Calculations on the gas-phase reaction H2O + cyclo[OSiH2OSiH2OSiH2] → HOSiH2OSiH2OSiH2OH (second reactant: a molecular model of a siloxane ring of three Si; surface modeled: silica) with r2SCAN-D4//ωB97X-D3(BJ) (remark: not checked against measurements) yield an enthalpy of activation at 298 K (singlet pathway, from separated reactants) of 94.7 kJ mol⁻¹.
Calculations on the GaH(AsH₃)⁺ + H dissociation pathway of isolated GaH₂(AsH₃)⁺ with ωB97M-V//ωB97X-D3(BJ) (remark: not checked against measurements) yield a 0 K dissociation energy of 3.29 eV.
With transition-state theory on RPBE//r2SCAN+rVV10, we obtain for the reaction H* + H* → H2(g) (recombinative desorption) with one atom from each of two neighbouring top atoms that aren't dimerised (SiH-H and SiH-H) on hydrogen-terminated Si(001)-2×1 surface (2.36 nm² slab cell) (remark: r2SCAN+rVV10 missed its lab check on barriers; a lower path may exist) a log10 of the rate constant in s⁻¹ at 400 °C of -5.2, a log10 of the rate constant in s⁻¹ at 600 °C of -0.9, a log10 of the rate constant in s⁻¹ at 800 °C of 1.8 and a log10 of the rate constant in s⁻¹ at 1000 °C of 3.6.
With PBEsol on r2SCAN geometries, we obtain for Cu-site Li at the (111) ISF in copper (#225) (remark: not checked against measurements) a segregation energy at the site closest to the fault plane (negative = bound) of -0.019 eV.